melt-quenched amorphous InGaZnO₄ (quench rate 270 K/ps), Ga atom (bonded to 4 O; 2.76 Å from the defect) at interstitial H (charge -1; as H on metal; nearest metals Zn at 1.6 Å, Zn at 2.0 Å, In at 2.7 Å, Ga at 2.8 Å and Zn at 3.1 Å) by HSE06 on r²SCAN geometries (remark: such values missed their lab check; a learned potential made the glass; usually not the lowest form at this charge; includes a lasting rearrangement of the glass) -> quadrupole coupling C_Q of ⁷¹Ga -17.1 MHz